Computed values

With r2SCAN, we obtain for cleavage along a (0001) plane doped with Nb at Ru sites in Ru (ruthenium) [P63/mmc, hexagonal] (Nb coverage 3.95 atoms nm⁻² or 1 per 4 primitive 1×1 cells, no net cell charge, cleavage through a 2.13 Å interlayer gap, Nb on the relaxed free surface after separation) a work function (of the face with Nb) of 4.9 eV.
Calculations on the (20-23) surface of Co (cobalt) [P63/mmc, hexagonal] (unreconstructed stepped surface, (10-11) terraces with closely spaced top two planes, PBEsol minimum-energy edge termination with 7-fold coordinated Co as its least coordinated atom) with RPBE on rescaled PBEsol geometries (remark: not checked against measurements) yield a work function of 4.4 eV. As measured, Co (hcp, P63/mmc) has a work function of 5 eV.